MoB-type tungsten monoboride was studied in r²SCAN, where its density equals 15.63 g/cm³, its cohesive energy equals 7.46 eV/atom and its states at Fermi level equals 0.28 per eV per atom. As measured, WB (I41/amd) has a density of 15.2 g/cm³ (298 K) and a cohesive energy of 7.73 eV per atom (tetragonal, atomization energy from thermochemical data at 298 K). Within r2SCAN+rVV10, Pt₂Ga₂Te₅ (P3̄m1) (no spin) is found to have a density of 8.03 g/cm³, a cohesive energy of 3.83 eV/atom and a states at Fermi level of 0.139 per eV per atom. FrDy₂AlO₅ (P6̄m2) was studied in r²SCAN, where its density equals 8.09 g/cm³ and its energy above competing phases equals 245 meV/atom. Within r²SCAN, Al2SnSi2 (P-3m1) is found to have a density of 3.73 g/cm³, an energy above competing phases of 193 meV/atom, a cohesive energy of 3.76 eV/atom and a states at Fermi level of 0.22 per eV per atom. Within r²SCAN, K₂FeCrV₂O₉ (P2₁/m) is found to have a density of 2.70 g/cm³ and a cohesive energy of 5.31 eV/atom. SnSi2S6 (Ibam) (no spin) was studied in r2SCAN+rVV10, where its density equals 2.60 g/cm³ and its cohesive energy equals 4.11 eV/atom. Within r²SCAN, PtGaSi₂ (R3̄m) is found to have a density of 7.46 g/cm³, a cohesive energy of 4.83 eV/atom and a states at Fermi level of 0.314 per eV per atom. Li₃YMn₂Zr₂N₆ (Cm) was studied in r²SCAN, where its density equals 4.98 g/cm³, its energy above competing phases equals 116 meV/atom and its cohesive energy equals 5.13 eV/atom. Within r²SCAN, FeCoAu₂ (P4mm) is found to have a density of 14.58 g/cm³, an energy above competing phases of 15 meV/atom, a cohesive energy of 4.15 eV/atom and a states at Fermi level of 0.30 per eV per atom. Within r2SCAN+U, BaCr₂RuO₆ (P1̄) is found to have a density of 6.27 g/cm³, an energy above competing phases of 80 meV/atom and a states at Fermi level of 0.23 per eV per atom. Te₂S₄ (Cmc2₁) was studied in rev-vdW-DF2, where its density equals 4.06 g/cm³ and its energy above competing phases equals 37 meV/atom. Within r2SCAN+U, Li₂Mn₉GeO₁₂ (P3m1) is found to have a density of 4.21 g/cm³ and an energy above competing phases of 94 meV/atom. AgRuTaO₅ (P2₁/c) was studied in r²SCAN, where its density equals 8.20 g/cm³, its energy above competing phases equals 49 meV/atom, its cohesive energy equals 5.71 eV/atom and its states at Fermi level equals 0.04 per eV per atom. AlNO₄ (C2) was studied in r2SCAN+rVV10, where its density equals 2.54 g/cm³, its energy above competing phases equals 90 meV/atom and its cohesive energy equals 4.76 eV/atom. Mn2Ni3Si3 (P63/mmc) was studied in r²SCAN, where its density equals 6.58 g/cm³, its energy above competing phases equals 90 meV/atom, its cohesive energy equals 4.73 eV/atom and its states at Fermi level equals 0.49 per eV per atom. Within r²SCAN, CsBiMoSe5 (P3) is found to have a density of 4.07 g/cm³, an energy above competing phases of 184 meV/atom and a cohesive energy of 3.22 eV/atom. Within r2SCAN+rVV10, Sb₂SiS₅ (P2₁2₁2) is found to have a density of 3.40 g/cm³ and a cohesive energy of 3.68 eV/atom. Within r2SCAN+rVV10, BaHgIn₂Te₄ (P4/nbm) is found to have a density of 6.63 g/cm³, an energy above competing phases of 4 meV/atom and a cohesive energy of 3.12 eV/atom. Within r²SCAN, Mn₂CoAl (P4₂/mnm) is found to have a density of 6.24 g/cm³, an energy above competing phases of 37 meV/atom, a cohesive energy of 3.98 eV/atom and a states at Fermi level of 0.44 per eV per atom. Within r²SCAN, Sc₂Fe₃Co (R3̄m) is found to have a density of 6.05 g/cm³, an energy above competing phases of -19 meV/atom, a cohesive energy of 4.71 eV/atom and a states at Fermi level of 0.32 per eV per atom. Within r2SCAN+U, CuZnMnGaO₄ (I4̄) is found to have a density of 5.40 g/cm³, an energy above competing phases of 123 meV/atom and a states at Fermi level of 0.00 per eV per atom. Within r²SCAN, Ca₄O₃ (Pm3̄m) is found to have a density of 3.01 g/cm³, an energy above competing phases of 121 meV/atom, a cohesive energy of 5.05 eV/atom and a states at Fermi level of 0.02 per eV per atom. Sc₃InSe₄ (Pmm2) was studied in r2SCAN+rVV10, where its density equals 5.04 g/cm³, its energy above competing phases equals 39 meV/atom, its cohesive energy equals 4.96 eV/atom and its states at Fermi level equals 0.33 per eV per atom. Within r²SCAN, FeIr2Cu (R-3m) is found to have a density of 15.79 g/cm³, an energy above competing phases of 76 meV/atom, a cohesive energy of 5.73 eV/atom and a states at Fermi level of 0.83 per eV per atom. Within r²SCAN, Pt₄Si (P6₃/mmc) is found to have a density of 17.85 g/cm³, an energy above competing phases of 289 meV/atom, a cohesive energy of 5.67 eV/atom and a states at Fermi level of 0.88 per eV per atom. Within r2SCAN+rVV10, VMoS₄F (P1) is found to have a density of 3.96 g/cm³, an energy above competing phases of 78 meV/atom, a cohesive energy of 4.73 eV/atom and a states at Fermi level of 0.12 per eV per atom. Pb₂TiVO₆ (I4mm) was studied in r2SCAN+rVV10, where its density equals 7.85 g/cm³, its energy above competing phases equals 8 meV/atom and its cohesive energy equals 5.70 eV/atom. Within r2SCAN+rVV10, zirconium molybdate (C2/m) is found to have a density of 4.35 g/cm³, an energy above competing phases of 27 meV/atom and a cohesive energy of 6.22 eV/atom. In experiments on ZrMo2O8 (monoclinic, C2/c), the density is 4.771 g/cm³ (powder, X-ray density, X-ray diffraction). Y₄Fe₃CoB₄ (Pmm2) was studied in r²SCAN, where its density equals 5.68 g/cm³, its energy above competing phases equals 241 meV/atom, its cohesive energy equals 5.13 eV/atom and its states at Fermi level equals 0.38 per eV per atom. Mn₃AlAs₃ (Pnma) was studied in r2SCAN+rVV10, where its density equals 5.41 g/cm³, its energy above competing phases equals 129 meV/atom and its cohesive energy equals 3.67 eV/atom. Within r²SCAN, TaRh₃Ge₃ (Ia3̄d) is found to have a density of 10.56 g/cm³, an energy above competing phases of 340 meV/atom, a cohesive energy of 5.37 eV/atom and a states at Fermi level of 0.68 per eV per atom. Within r²SCAN, Ba₂La₂NiAs₄ (P2₁/c) is found to have a density of 5.65 g/cm³, an energy above competing phases of 59 meV/atom, a cohesive energy of 4.47 eV/atom and a states at Fermi level of 0.35 per eV per atom.